First-principles data

TiTa5W2 in I4/mmm
functional: r²SCAN
remark: metallic, and in good metals electrons carry most of the heat
B/G ratio: 3.81
vl: 4.22 km s⁻¹
transverse wave speed cT: 1.86 km s⁻¹
mean sound speed: 2.10 km s⁻¹
T_Debye: 242 K
minimum phonon thermal conductivity: 0.66 W m⁻¹ K⁻¹

Sm3Rh4Sn13 in Pm-3n
functional: r²SCAN
reflectance dip wavelength: 600 nm
reflectance R(λ_dip): 58 %

BaCaPdAg in R3m
functional: r²SCAN
imaginary part of the interband dielectric function at 3 eV: 5.7
imaginary part of the interband dielectric function at 5 eV: 2.9

WFeB2 in Amm2
functional: r²SCAN
shear modulus: 172 GPa
modulus of elasticity: 428 GPa
Poisson ratio (ν): 0.25
density: 11.6 g cm⁻³
K: 278 GPa
universal anisotropic index: 0.41

YAg2BiSe4 in P2/m
functional: r²SCAN
elastic stiffness constant C11: 72.1 GPa
elastic stiffness constant C12: 44.6 GPa
elastic stiffness constant C13: 49.6 GPa
elastic stiffness constant C22: 107 GPa
elastic stiffness constant C23: 48.5 GPa
elastic stiffness constant C33: 96.9 GPa

MgNi2In in P63/mmc
functional: r²SCAN
nickel 3d occupation number per atom: 9.0
centroid of the occupied Ni 3d PDOS (EF = 0): -1.58 eV
indium 5s occupation number per atom: 1.4
centroid of the occupied In 5s PDOS (EF = 0): -6.21 eV
indium 5p occupation number per atom: 2.8
centroid of the occupied In 5p PDOS (EF = 0): -3.14 eV

Tl2AgCuCl4 in I-42m
functional: r2SCAN+rVV10
VB1–VB2 splitting: 0.01 eV

LiHo3Ge2O8F2 in C2/c
functional: HSE06
remark: 4f levels left out
calculated smallest direct gap: 6.18 eV

La2PdZn7 in P-4m2
functional: r²SCAN
average Bader volume per La atom: 23.0 Å^3
average Bader volume per Pd atom: 21.7 Å^3
average Bader volume per Zn atom: 17.9 Å^3

Fr4Np3Si4O17 in C2/m
functional: r2SCAN+U
principal EFG component Vzz at the Si site: 2.17 ×10²¹ V/m²
Si quadrupolar asymmetry parameter ηQ: 0.36

NiRhSi in P4/nmm
functional: r²SCAN
heat of formation: -0.69 eV atom⁻¹

Mg2FeO3 in Cm
functional: r2SCAN+U
elastic stiffness constant C44: 99.7 GPa
elastic stiffness constant C55: 105 GPa
elastic stiffness constant C66: 106 GPa
elastic stiffness constant C15: 13.2 GPa
elastic stiffness constant C25: -3.9 GPa
elastic stiffness constant C35: 8.6 GPa

CuTi(PO4)2 in P1
functional: HSE06
calculated smallest direct gap: 2.02 eV

ZnNiAs2O7 in P21/c
functional: r2SCAN+U
electron effective mass along [10−1]: 0.35 mₑ
me*[010]: 0.36 mₑ
electron effective mass me* at 17° to [101]: 0.37 mₑ

CaRuIrP2 in P3221
functional: r²SCAN
magnitude of e²qQ/h at the Ru site: 87.1 MHz
highest-frequency Ru NQR line: 25.9 MHz
principal EFG component Vzz at the P site: -3.63 ×10²¹ V/m²
P quadrupolar asymmetry parameter ηQ: 0.90

BiAlGeO5 in Pbam
functional: r²SCAN
effective mass of electrons: 0.55 mₑ